First-principles data

With HSE06, we obtain for Ta2Ti5WMo4 (I4/mmm, No. 139) (remark: doubtful: the cell and its end members may not have kept one structure) an enthalpy of mixing ΔH_mix from the P4/mmm end members TaW3Mo2 and TaTi3Mo2 of 23.87 meV/atom. Calculations on TaTi2WMo2 (P4/mmm, No. 123) with LDA (remark: doubtful: it includes the strain energy of another functional's geometry) yield an enthalpy of mixing ΔH_mix from the P4/mmm end members TaW3Mo2 and TaTi3Mo2 of 10.75 meV/atom.